Computed values

Calculations on ordered Mg0.2Zn0.8Te(11-20) surface [R3m] (4.4 Å thin film) with RPBE yield an ionization potential (IP) of 5.45 eV. Calculations on Sn-site Sb (Sb_Sn) in ordered Sn0.125Si0.375Ge0.5 [P3m1] (1 of 4 replaced) with PBEsol yield a DOS near E_F (about ±0.4 eV) of 0.144 states/eV per atom. With PBE, we obtain for ordered Hf0.5Zr0.5N(101) surface [I4_1/amd] (8.1 Å thin film) a DOS near E_F (about ±0.2 eV) of 0.490 states/eV per atom. With PW91, we obtain for the (001) surface plane of galena (PbS) [Fm-3m] (17.7 Å thin film) an ionization potential (IP) of 4.36 eV. When PbS (Fm-3m) is measured, the ionisation energy is 5 eV (photoemission threshold). With revTPSS, we obtain for a neutral Pd-on-Au antisite in PdAu [R-3m] (32-atom cell, Pd-rich) (remark: doubtful: it includes the strain energy of another functional's geometry) a formation energy of 0.14 eV. With HSE06@PBE, we obtain for ordered Mg0.5Zn0.5O [R-3m] a theoretical maximum gap around the Fermi energy of 4.492 eV and a theoretical highest occupied to lowest unoccupied eigenvalue gap of 4.492 eV. Experiment gives Mg0.5Zn0.5O (alloy) a band gap of 4.5 eV (film). With rev-vdW-DF2, we obtain for Re-site W (W_Re) in ReNCl4 [I4] (1 of 4 replaced) a ΔE_sub of -0.33 eV. Calculations on W3Re(0001) surface [R-3m] (5.4 Å thin film) with r2SCAN yield an electron work function of 4.34 eV. Calculations on N-site S (S_N) in TiMoN2 [P-6m2] (1 of 18 replaced) with PBEsol yield a DOS near E_F (about ±0.4 eV) of 0.540 states/eV per atom. With r2SCAN+SOC, we obtain for the (001) surface of tetragonal WSi2 [I4/mmm] (7.8 Å film) an electron work function of 4.62 eV. As measured, WSi2 (I4/mmm) has a work function of 4.7 eV (approximate mid-value of reported values). Calculations on MoIr(11-20) surface [P-6m2] (5.5 Å thin film) with PW91 yield an electron work function of 4.25 eV. With RPBE, we obtain for ordered K1.5Na0.5Se [P-4m2] (remark: doubtful) a reciprocal of the direction-averaged inverse hole effective mass of 3.288 m₀.